Simulation summary

According to r2SCAN with HSE06 band edges, a missing phosphorus atom in marcasite-type RuP2 [Pnnm] (under the most favorable growth conditions for the defect) has a formation energy with Fermi level at valence band top (charge -1) of 3.80 eV, a formation energy with Fermi level at valence band top (charge -2) of 4.96 eV and a formation energy with Fermi level at valence band top (charge -3) of 6.25 eV.
At the r2SCAN with HSE06 band edges level, antiperovskite Ca3BiN [Pm-3m] shows a p type limit above valence band of -0.41 eV and a n type limit below conduction band of -0.92 eV.